DFT results

compound; symmetry; system; theory; remark; result
NbWTe4; -; sheet; r2SCAN meta-GGA; doubtful; density of states within about 0.4 eV of the Fermi level 0.489 states/eV per atom
ordered ZnSn0.5Ge0.5O3; R3, #146; neutral V(Sn), 40-atom host supercell, chemical potentials taken from the elemental phases; PET-OMat-S+D3(BJ) (machine-learned potential); -; formation energy 9.35 eV
SnSi5(010) surface; Imm2, #44; H-terminated 17.8 Å slab; DFT-LDA; doubtful: it includes the strain energy of another functional's geometry; surface energy relative to the bulk and H2 molecules 0.076 J/m²
Sn2GeSTe2; P3m1, #156; neutral Te(Sn) (3-fold site), 24-atom host supercell, chemical potentials taken from the elemental phases; GGA-PBE; -; formation energy 1.55 eV
cubic perovskite MgRbF3; Pm-3m, #221; -; LAK; -; volume 13.3 Å³/atom
Ruddlesden–Popper Ba3Zr2O7; -; neutral H(i), supercell of 24 atoms; GGA-PBEsol; doubtful: the moment doesn't fit the electron count, so bands are partly filled on this k-mesh; "net spin moment of the cell 0.554 μB; largest spin moment on one atom 0.029 μB"
HfZrTiN3; P3m1, #156; neutral Ti(Hf), supercell of 24 atoms; r2SCAN+SOC; -; density of states within about 0.4 eV of the Fermi level 0.362 states/eV per atom
ordered Ge0.5Si0.5O2(010) surface; Cmmm, #65; 15.3 Å slab; HSE06@PBE; -; electron affinity 5.02 eV
rock-salt CdO; -; -; GGA-PBE; -; density of states within about 0.2 eV of the Fermi level 0.036 states/eV per atom
Sb2SSeTe; R3m, #160; -; PET-MAD-S 1.6+D3(BJ) (machine-learned potential); -; formation energy -0.20 eV/atom
CaV2O6(110) surface; C2/m, #12; 13.7 Å slab; GGA-PBEsol; -; surface energy 0.52 J/m2
In3AlGa2N6; P31m, #157; -; revTPSS; -; "calculated widest gap near the Fermi level 0.547 eV; calculated gap between filled and empty levels 0.547 eV"
WTiSe4; -; free-standing 2D crystal; GGA-PBEsol; -; work function 5.51 eV
Zn2SiO4; Pbam; -; GGA-PBEsol; -; "lowest optical phonon at the zone centre (negative if imaginary) 80.95 cm⁻¹; mean electronic relative permittivity 4.220"
RbCu4S3; P4/mmm; neutral Cu interstitial, 32-atom cell; GGA-PBE; doubtful; density of states within about 0.4 eV of the Fermi level 0.367 states/eV per atom
ordered Cd0.75Hg0.25S0.25Te0.5Se0.25; Cm, #8; -; GGA-PBE; doubtful: it includes the strain energy of another functional's geometry; energy of mixing from Cd3HgSTe3 and Cd3HgSSe3 in the R3m structure 8.785 meV/atom
YAl2N3; Cmc21, #36; -; r2SCAN+rVV10; doubtful: it includes the strain energy of another functional's geometry; formation energy -1.75 eV/atom
ordered CdS0.6Se0.2Te0.2(11-20) surface; R3m, #160; 8.5 Å slab; PBE+D3(BJ); -; calculated band gap 1.47 eV
FeCoB; Fmmm, #69; -; GGA-PBE; -; "density of states within about 0.4 eV of the Fermi level 0.857 states/eV per atom; spin polarisation near the Fermi level -30.69 %; largest spin moment on one atom 1.924 μB"
α-quartz SiO2; P3121; (0001) surface, 5.5 Å film; GGA-PBE; -; "mean distance to the nearest neighbour 1.582 Å; distance between the film's outermost nuclei 4.659 Å; shortest distance between two atoms 1.527 Å"
4H-CdI2; P63mc, #186; free-standing 2D crystal, 3-layer-thick film; PBE+D3(BJ); -; ionization energy 6.25 eV
Rb2PdTe2; Immm, #71; -; optB88-vdW; doubtful: it includes the strain energy of another functional's geometry; formation energy -0.79 eV/atom
ordered Cd0.8Hg0.2Te(100) surface; Imm2, #44; 6.9 Å slab; GGA-PBEsol; -; ionization energy 5.16 eV
TaSiC2; R3m, #160; neutral H(i), supercell of 28 atoms; PW91; -; density of states within about 0.4 eV of the Fermi level 0.317 states/eV per atom
CuPt-type GaAs0.5Sb0.5(11-20) surface; -; 4.2 Å slab; GGA-PBEsol; -; ionization energy 5.06 eV
Co2Pd; P-6m2; Au substituting for Pd, 25% Au; GGA-PBEsol; -; "lattice constant a 2.615 Å; lattice constant c 12.40 Å; mean distance from the doped site to its 12 nearest neighbours 2.673 Å; change in volume per atom 2.047 %"
CsCl-type HfCo(110) surface; -; 8.8 Å slab; rev-vdW-DF2; not the ground state; "density of states within about 0.2 eV of the Fermi level 0.691 states/eV per atom; largest spin moment on one atom 0.000 μB"
Mg2ZnS3; P-3m1; Au substituting for Zn, 1 in 4; DFT-LDA; doubtful; "net spin moment of the cell 0.000 μB; largest spin moment on one atom 0.000 μB"
CdHgTe2; P3m1; (11-20) surface, 4.6 Å film; PET-MAD-S 1.6 (machine-learned potential); -; surface energy 0.19 J/m2
elpasolite Cs2LiYCl6; Fm-3m, #225; Tl(Cs), substituted fraction x = 1/8; GGA-PBEsol; -; substitution energy 2.50 eV
ordered Sn0.5Si0.5O2(010) surface; Cmmm, #65; 6.5 Å slab; PET-MAD-S 1.6 (machine-learned potential); -; surface energy 1.17 J/m2
TiNbMo2(010) surface; Imm2, #44; 4.4 Å slab; DFT-LDA; -; work function 4.23 eV